First-principles data

NaPbLaRh6B7N7Te12 (P3, no. 143)
functional: r2SCAN+rVV10
D_calc: 6.32 g cm⁻³
cohesive energy: 5.19 eV per atom
N(EF): 0.113 per eV per atom

W2NiPt3 (Pmma, no. 51)
functional: r²SCAN
D_calc: 19.32 g cm⁻³
decomposition energy (negative if stable): 6 meV atom⁻¹
cohesive energy: 6.55 eV per atom
N(EF): 0.56 per eV per atom